Simulation summary

Calculations on N on O's site next to a vacancy of O in hexagonal La2O3 (P-3m1) (charge 0, spin 1/2, on the O site with 6 La at a mean 2.73 Å and the O site with 4 La at a mean 2.39 Å, about Cs symmetry, nucleus: La with 6 O at 2.30 to 2.71 Å, 3.91 Å from the atom with the most spin, mean of 2 alike) with PBEsol on HSE06 geometries (remark: the isotropic part lacks core polarization) yield an isotropic part of the ¹³⁹La hyperfine tensor of 154 MHz and an anisotropic ¹³⁹La hyperfine coupling constant b (A∥ = a + 2b) of 22.2 MHz.